Computed values

Calculations on tungsten disilicide (WSi2) [#225] with rSCAN (remark: doubtful: it includes the strain energy of another functional's geometry) yield an energy relative to the P6222 structure of 822.1 meV/atom.

Calculations on GeO2 [I41/amd] with GGA-PBE yield an energy relative to the P6222 structure of -3.35 meV/atom.

With r²SCAN+D3(BJ), we obtain for stishovite (silica) [#136] (remark: doubtful: it includes the strain energy of another functional's geometry) an energy relative to the P6222 structure of 85.83 meV/atom.

With revPBE, we obtain for titanium dioxide (TiO2) [#152] an energy relative to the P6222 structure of -0.02 meV/atom.

With rigid-ion Morse (force field), we obtain for tetragonal rutile tin dioxide an energy relative to the P6222 structure of -521.2 meV/atom.

Calculations on C40 TaSi2 [P6422] with GGA-PBE (remark: doubtful: it includes the strain energy of another functional's geometry) yield an energy relative to the P6222 structure of -0.01 meV/atom.

Calculations on carbon dioxide (CO2) [#152] with GGA-PBEsol yield an energy relative to the P6222 structure of -153.8 meV/atom.